Calculated properties

Within LAK, orthorhombic InGa₂PSb₂(010) surface (Imm2) (8.6 Å film) is found to have a calculated smallest direct gap of 0.454 eV.
Within AM05, a (110) film of CsI (about 11 Å thick, with Tl for the outermost Cs) is found to have a calculated smallest direct gap of 2.816 eV.
Within DFT-LDA, tetragonal NaBH₄ (P4₂/nmc) is found to have a calculated smallest direct gap of 5.978 eV.
Within HSE06@PBE, zinc-blende SnC(110) surface (5.4 Å film, hydrogen-capped) is found to have a calculated smallest direct gap of 3.293 eV.